DFT results

1. Cu at the (11-23)[1-100] symmetric tilt grain boundary in hcp Ru, one solute atom per 0.83 nm²: RPBE (remark: the same calculation in r2SCAN missed its lab check) segregation energy at the preferred site with respect to the substitutional position in bulk Ru (negative = exothermic) -0.67 eV